Calculated properties

Q: What does MACE-MPA-0 (machine-learned potential) give for cadmium germanium nitride (CdGeN2) (space group No. 160)?
A: The bulk modulus is 116 GPa.

Task: estimate the WC result for CdZn3S4 (space group P3m1).
Answer: bulk modulus 83 GPa

Task: estimate the MACE-MPA-0 (machine-learned potential) result for NaC (space group I41/acd).
Answer: bulk modulus 51 GPa

Q: What does PBE+D3(BJ) give for In3P2As (space group No. 119)?
A: The bulk modulus is 62 GPa.

Task: estimate the PET-OMat-S (machine-learned potential) result for RuCo3GeSi3 (space group No. 146).
Answer: bulk modulus 196 GPa

Task: estimate the DFT-r2SCAN result for Cd3MgS2Se2 (space group Cmm2).
Answer: bulk modulus 55 GPa

Q: What does DFT-PBEsol give for ThRu2Si2 (space group No. 139)?
A: The bulk modulus is 180 GPa.

Task: estimate the PET-OMat-S (machine-learned potential) result for IrCo3Si4 (space group No. 146).
Answer: bulk modulus 220 GPa